DFT results

lithium thiogallate [Amm2] / AM05 (remark: doubtful: it includes the strain energy of another functional's geometry) / energy relative to the I-42d order: 132.7 meV/atom
copper aluminum disulfide [Pmn21] / HSEsol (remark: doubtful: it includes the strain energy of another functional's geometry) / energy relative to the I-42d order: 108.1 meV/atom
BeSiSb2 [Amm2] / TM / energy relative to the I-42d order: 53.05 meV/atom
silver indium selenide [Pmn21] / hybrid DFT (HSE06) (remark: doubtful: it includes the strain energy of another functional's geometry) / energy relative to the I-42d order: 75.56 meV/atom